transition-state theory on HSE06-D3(BJ)//r2SCAN+rVV10 with a CCSD(T) cluster correction gives the etch step (*O)2SiF2 + CHF3(g) → (*O)SiF3 + *OCHF2 (CHF3 breaking the Si-O back bond; once the site has reacted with 1 HF) on α-cristobalite SiO₂(101) surface with 4.9 single silanols/nm² (supercell cross-section 1.63 nm²) (remark: r2SCAN+rVV10 missed its lab check on barriers) a log₁₀ of the barrier-crossing rate (s⁻¹ per free site) from the gas phase at 25 °C and 1 Torr of -40.2, a log₁₀ of the barrier-crossing rate (s⁻¹ per free site) from the gas phase at 250 °C and 1 Torr of -22.4, a log₁₀ of the barrier-crossing rate (s⁻¹ per free site) from the gas phase at 600 °C and 1 Torr of -12.7, a log10(k/s⁻¹) for barrier crossing from the adsorbed state at 25 °C of -32.9 and a log10(k/s⁻¹) for barrier crossing from the adsorbed state at 250 °C of -13.8. DFT-r2SCAN gives an In atom (bonded to 6 O; 3.68 Å from the defect) at an O vacancy (charge +2; the missing O was bonded to 3 In and 1 Ga; nearest metals In at 1.7 Å, Ga at 2.5 Å, In at 2.5 Å, In at 2.6 Å and Zn at 3.0 Å) in low-density amorphous structure of InGaZnO₄ at 5.53 grams per cubic centimetre (remark: not checked against measurements; a learned potential made the glass; includes a lasting rearrangement of the glass; without the cell's charged background, about 0.2 eV higher per unit of positive charge; with the core hole its sign may differ) an initial-state chemical shift of the In 1s binding energy from its mean in the defect-free film of -0.09 eV and an initial-state ΔBE(In 1s) vs. the same atom without the defect of 0.02 eV. HISS gives the Nb_Hf–V_O center in monoclinic hafnia (at the O site with 3 Hf neighbors (average distance 2.08 Å), spin moment 1 μB in the -2 charge state and 2 μB in the -3 charge state, with the -2 charge state in a metastable structure) (remark: a lower electronic state was found; the spin is unsure; such values missed their lab check) a vertical excitation energy from the defect level to the CBM, initial charge state -3 of 1.36 eV. harmonic transition-state theory on rev-vdW-DF2 predicts that O₂ dissociation (O₂* → 2 O*) on Ru(0001) with 1.9 preadsorbed Cp ligands per nm² (cell cross-section 1.59 nm^2) (remark: this method missed its lab check on clean surfaces' barriers; an adsorbed state may be short-lived; the saddle is mainly another motion than the bond's breaking) has a log10 of the forward rate constant in s⁻¹ at 200 °C of 10.5, a log10 of the forward rate constant in s⁻¹ at 300 °C of 10.8 and a log10 of the forward rate constant in s⁻¹ at 400 °C of 11.1. DFT-PBEsol predicts that the band of the bend of SiH bonded to three Si (6 modes per cell) at the reacting site before the step Si-H* + SiMe3(NMe2) → Si-SiMe3* + HNMe2 on fully H-covered Si(110) surface (one terminal H per first-layer Si) (supercell cross-section 1.3 nm²) (remark: not checked against measurements) has an IR intensity per cell with the field normal to the surface of 2.6 km/mol.